With r²SCAN-D4/SMD//B3LYP-D4, we obtain for the aqueous cleavage of the In-O bond of In(OH)2(H2O)-OIn(OH)2(H2O) (a cluster model of In2O3) by acetic acid (3 further explicit waters, etchant at 1 mol/L, a path on which the metal first binds the new group) (remark: this method missed its lab check; includes the metal's uptake of water; the metal may hold too few waters; forms with a further bridge, which can be much lower, were left out) a Gibbs free energy change from the separated reactants to the product complex at 25 °C of -80.1 kJ mol⁻¹.

Calculations on bulk GaAs (F-43m) in which 1.56% of the gallium sites are occupied by zirconium (impurity density 3.4×10²⁰ cm⁻³) (periodically repeated neutral dopants, lattice constants fixed at the undoped r2SCAN values, no SOC) with TASK on r²SCAN geometries (remark: not checked against measurements) yield a M_tot per dopant of 1 μB, a magnetic moment of the zirconium atom of 0.62 μB and a magnetic moment μ_NN on the neighbors of Zr of -0.10 μB.

Calculations on a Hf atom (bonded to 7 O at 2.06 to 2.25 Å; 2.7 Å from the defect's centre; 4.1 Å into the monoclinic HfO2 from the interface) at interstitial H (charge +1; 5.6 Å into the monoclinic HfO2 from the interface) in a stack of m-HfO₂(001) on a-SiO₂ with PBEsol ΔSCF on HSE06 geometries (remark: atoms' shifts narrowly missed their lab check; one small model of the interface; the frozen core made Hf's shifts 21% too large in test molecules) yield a Hf 4f core-level shift (CLS) referenced to the same atom in the defect-free cell of 0.36 eV, an initial-state contribution to the Hf 4f core-level shift relative to the same atom without the defect of 0.37 eV and a final-state contribution to the Hf 4f core-level shift relative to the same atom without the defect of -0.01 eV.

Calculations on a surface Al atom (bonded to 3 N, and to Cl of the adsorbate; 0.1 Å above the adsorbate-free surface's top heavy atom) beside reacted Cl2 (split into Cl (on Al) and Cl (on N)) on bare AlN(101̄0) surface (adsorbed at a surface density of 1.08 × 10¹⁴ per cm²) with r²SCAN ΔSCF on r²SCAN+rVV10 geometries (remark: its lab check passed, but had no case like this; other products may be lower) yield an Al 2p3/2 binding energy shift relative to the substrate peak of 1.09 eV, an initial-state component of the Al 2p3/2 binding energy shift with respect to the substrate line of 0.88 eV and a final-state term of ΔE_B(Al 2p3/2) relative to the substrate peak of 0.21 eV.

With PBEsol, we obtain for the band of the antisymmetric Si-N stretch of NH bonded to two Si (2 modes per cell) at the reacting site before the step N-H* + MoF6 → N-MoF5* + HF on β-Si₃N₄(0001) with NH₂ and NH coverages of 6.0 and 6.0 nm⁻² (1.5 nm² per periodic cell) (remark: such values missed their lab check in r2SCAN+rVV10; other bonds also changed, which the equation doesn't show; less sure, as it couples to atoms that were held) an intensity-weighted mean harmonic frequency of 928 cm-1.

With r2SCAN, we obtain for the Al–F complex (AlSc–FO) in cubic Sc₂O₃ (ground-state structure at each charge state q) (remark: not checked against measurements) a relaxation volume in charge state +1 with the Fermi level at the valence band maximum of -6.7 Å3, a V_rel (q = +1, E_F = CBM) of -5.4 Å3, a lowest (most negative or least positive) strain derivative of the formation energy among defect orientations, (001) biaxial tension, charge state +1, Fermi level at the valence band maximum of 63 meV/%, a largest (most positive) strain derivative of the formation energy among defect orientations, (001) biaxial tension, charge state +1, Fermi level at the valence band maximum of 99 meV/%, a minimum ∂E_form/∂ε over orientations, uniaxial tension along [110] with lateral relaxation, charge state +1, Fermi level at E_v of 12 meV/% and a maximum strain derivative of the defect formation energy over orientations, uniaxial tension along [110], charge state +1, Fermi level at the VBM of 58 meV/%.

Calculations on an O atom (bonded to 3 Ga; 2.68 Å from the defect) (the higher in coupling of 2 such) at an O vacancy holding one H (charge +1; as H on metal; the missing O was bonded to 1 In and 2 Ga; nearest metals Ga at 1.8 Å, Ga at 1.9 Å, In at 2.4 Å, Ga at 3.2 Å and Ga at 3.5 Å) in amorphous InGaZnO_x (In/Ga/Zn molar ratio 1/4/1) with LAK on r²SCAN geometries (remark: such values missed their lab check; a learned potential made the glass) yield a ¹⁷O NMR quadrupolar coupling parameter C_Q of 5.70 MHz.

Calculations on V_N near the Si₂N₂O/Si(001) interface (depth 0.2 Å in Si (interface 1), site coordinated by 3 Si) with HISS (remark: one site in one model; the defect moves or rebonds away from this site; the same calculation in HSE06 missed its lab check) yield an effective electron correlation energy, U_eff, of the defect in charge state 0 of 0.26 eV.

With r2SCAN, we obtain for a Ga atom (with a share of the trapped electrons; neighbours O at 1.86, 1.92 and 1.96 Å; nearest metal Ga at 2.48 Å; 1.73 Å from the defect) at an O vacancy (charge 0; the missing O was bonded to 3 Ga; nearest metals Ga at 1.4 Å, Ga at 1.7 Å, Ga at 2.4 Å, Zn at 3.4 Å and Zn at 3.7 Å) in amorphous Ga-Zn mixed oxide with a molar Ga-to-Zn ratio of 1:2 (remark: not checked against measurements; a learned potential made the glass; includes a lasting rearrangement of the glass; with the core hole its sign may differ) an initial-state Ga 1s core-level binding energy shift relative to the Ga average in the defect-free film of 0.29 eV and an initial-state contribution to the Ga 1s binding energy shift, referenced to the same atom with no defect present of 0.06 eV.

With r²SCAN ΔSCF on r²SCAN+rVV10 geometries, we obtain for an N atom (bonded to 2 H and C, and to Hf of the surface; donating an H bond to O) of intact adsorbed aniline on hydroxylated (001) surface of monoclinic HfO₂ with 7.6 bridging OH groups per nm² (adsorbed at a surface density of 0.95 × 10¹⁴ per cm²) (remark: not checked against measurements) a N 1s core-electron binding energy shift ΔCEBE relative to N with 2 H and C as bonded neighbours in aniline vapour of -0.33 eV, an initial-state part of the N 1s shift (relative to N bonded to 2 H and C in gaseous aniline) of 1.15 eV and a final-state (screening) part of the N 1s shift (relative to N bonded to 2 H and C in gaseous aniline) of -1.48 eV.

Calculations on the band of the bend of OH bonded to three Rh (mixed with the antisymmetric Rh-O stretch of OH bonded to three Rh; 2 modes per cell) at the reacting site after the step H2O → OH* + H* (H2O dissociates at a bond to H) on bare rhodium (111) substrate (1.0 nm² per periodic cell) with r²SCAN+rVV10 (remark: the product may have lower forms) yield a contribution of the assigned motion to the band of 79 %.

Calculations on the gas-phase dissociative ionization e⁻ + NbCl4(NHtBu) → NbCl4⁺ + NHtBu + 2 e⁻ with PBE0-D3(BJ)//ωB97X-D3(BJ) (remark: not checked against measurements) yield a thermodynamic threshold energy at 0 K of 10.38 eV.

Calculations on the band of the antisymmetric deformation of CH3 bonded to Si (6 modes per cell) at the reacting site before the step O-SiMe3* + WF6 → O-WF5* + SiMe3F (earlier: SiMe3(NMe2) binds at O-H and loses NMe2 as HNMe2) on (101)-oriented alpha-cristobalite SiO₂ with 4.9 Q3 Si-OH surface sites per nm² (1.6 nm² per periodic cell) with r²SCAN+rVV10 (remark: such values missed their lab check in r2SCAN+rVV10) yield an intensity-weighted mean harmonic frequency of 1456 cm-1 and a harmonic frequency with H replaced by D of 1049 cm-1.

With r²SCAN ΔSCF on r²SCAN+rVV10 geometries, we obtain for a Hf atom (bonded to 4 N, and to 2 Ge of the surface) of intact adsorbed Hf(NMe2)4 on clean p(2×2)-reconstructed Si₀.₅Ge₀.₅(100) surface with asymmetric dimers (adsorbed at a surface density of 0.82 × 10¹⁴ per cm²) (remark: not checked against measurements; one random arrangement of the alloy; a bond of the surface opens; less sure for a transition metal in a compound) a Hf 4f7/2 initial-state shift vs. Hf bonded to 4 N in gas-phase Hf(NMe2)4 of 2.73 eV.

With r²SCAN+rVV10, we obtain for a freestanding ZrO₂ membrane with (001) faces and 6 cation layers, derived from the polar oIII polymorph (Pca2_1) (polar axis along c, 1×2 supercell (53 Å²) with 2 OH⁻ adsorbed on the positive surface and 2 H⁺ on the negative, 1 Hf substituting for Zr in the negative surface's outermost cation layer) (remark: not checked against measurements; sensitive to the arrangement of H; the k-mesh can miss a band edge) an ionization energy (IE) of the surface toward which the polarization points of 6.80 eV, an ionization potential (IP) of the negative polar face of 5.90 eV, a depth of the conduction band minimum below the vacuum level of the positive polar face of 2.66 eV, an E_vac − E_CBM at the negative polar face of 1.75 eV and a calculated energy gap (counting any surface states) of 4.2 eV.

Calculations on interstitial H in amorphous In-Mg-Zn oxide (In:Mg:Zn = 3:1:2) (charge 0, with H bonded to Zn at 1.73 Å, In at 2.31 Å, Mg at 2.44 Å, and 2.29 Å from the nearest O) with r2SCAN (remark: a learned potential made the glass) yield a q_Bader(H) of -0.24 e.

Calculations on randomly placed W atoms on Rh sites in RhAl (Pm-3m) (6.1 per 100 lattice sites, or 12% of the Rh sites) with PBEsol yield a typical d_NN(W–W) of 3.15 Å, a typical nearest-neighbor distance from W to Rh of 3.00 Å, a typical nearest-neighbor distance from W to Al of 2.59 Å, a typical d_NN(Rh–Rh) of 2.96 Å, a typical nearest-neighbor distance from Rh to Al of 2.55 Å and a typical d_NN(Al–Al) of 2.96 Å.

Calculations on AlCl2I adsorbed on Al/Cu-terminated θ-CuAl2(101) with r²SCAN+rVV10//rev-vdW-DF2 (remark: the same calculation in rev-vdW-DF2 missed its lab check on binding energies) yield a harmonic-oscillator adsorption free energy at 10 Pa, 200 °C of -0.61 eV, a harmonic-oscillator adsorption free energy at 10 Pa, 300 °C of -0.36 eV and a harmonic-oscillator adsorption free energy at 10 Pa, 400 °C of -0.10 eV.

With r²SCAN on r²SCAN+rVV10 geometries, we obtain for a free-standing (100) film of 6 cation layers cut from polar orthorhombic (Pca21) Hf0.5Zr0.5O2 (polar axis c, Hf and Zr in alternate planes, 1×2 cell, bare, doped with 2 Sc for Hf and 1 O vacancy per 51 Å² cell, dopants in the outermost cation layer at the face with the lower vacuum level before doping) (remark: not checked against measurements) a Sc solution energy with bixbyite Sc₂O₃ as source and monoclinic HfO₂ as sink of -0.011 eV per Sc and a doping-induced change in the vacuum-level step (face with the higher undoped vacuum level minus face with the lower) of 0.43 eV.

Calculations on a bilayer of α-In2Se3-type Ga2Te3 (fourfold side up) on α-In2Se3-type Ga2Te3 (fourfold side down) in AbBcA CaBbC stacking (site order: bottom to top, uppercase = anion) with LDA (remark: not checked against measurements; rough, as the gap is nearly or fully closed; a layer's own planes slip at some shifts, so it may keep its form only by symmetry) yield a perpendicular distance between facing atomic planes of neighbouring layers of 3.026 Å, a rigid-layer shear mode frequency of 13.2 cm-1 and an interlayer breathing mode of rigid layers of 23.8 cm-1.

Calculations on the Si–Ti complex (SiZr–TiZr) in monoclinic ZrO₂ (P2₁/c, #14) (charge +1, spin 1/2, about C1 symmetry, nucleus: Si with 4 O at 1.64 to 1.68 Å, part of the defect, 2.83 Å from the atom with the most spin) with PBEsol on HSE06 geometries (remark: a lower, rearranged state exists) yield a Voronoi spin population of the atom of -0.002 electrons.

Calculations on the reaction WCl5(g) + 5/2 SiH4(g) → W(s) + 5/2 SiCl2(g) + 5 H2(g) with optB88-vdW//rev-vdW-DF2 (remark: this method missed its lab check, putting depositions too far uphill) yield a ΔE_el for the reaction of 0.44 eV, a reaction Gibbs energy at 200 °C with all gaseous species at partial pressures of 1 bar of -2.26 eV, a reaction Gibbs energy at 300 °C with all gaseous species at partial pressures of 1 bar of -2.76 eV and a reaction Gibbs energy at 400 °C with all gaseous species at partial pressures of 1 bar of -3.27 eV.

Calculations on the gas-phase oxidative addition RhCp + PH3 → RhH(PH2)Cp with CCSD(T)//ωB97X-D3(BJ) (remark: the same calculation in ωB97M-V missed its lab check on transition metals' reaction enthalpies) yield a ΔH of reaction at 298 K of -214.4 kJ mol⁻¹.

With r²SCAN molecular dynamics, we obtain for one impact of a neutral 25 eV H atom on restructured form of amorphous Al₂O₃ with F (projectile launched perpendicular to the surface, aimed to miss fluorine at height 0.7 Å by 1.32 Å and aluminum at depth 0.5 Å by 1.45 Å, 0 K substrate, negative depths lie above the highest host atom) (remark: one trajectory, not a mean; a learned potential made the glass) a slab KE at t = 0.1 fs of 0.00 eV, a slab KE at t = 1 fs of 0.00 eV, a slab KE at t = 2 fs of 0.00 eV, a slab KE at t = 2.9 fs of 0.00 eV, a slab KE at t = 3.8 fs of 0.00 eV and a slab KE at t = 4.7 fs of 0.01 eV.